Crystal; Symmetry; Functional; Remark; Result
Mn5HgS2Te4; P3m1; LDA; not the ground state; "density of states N(E) averaged over approximately E_F ± 0.4 eV 0.513 states/eV per atom; spin polarisation of the electronic states near the Fermi level -71.70 %; highest spin moment of any atom 4.304 μB"
Al2NP; Pmc21; ωB97X; -; calculated minimum direct band gap 6.468 eV
TiRuRhGe; F-43m, No. 216; r2SCAN; without LO-TO splitting; highest-frequency Γ mode without LO–TO splitting 233 cm-1
RePd8; I4/mmm; vdW-DF2; -; volume per atom 16.7 Å³ per atom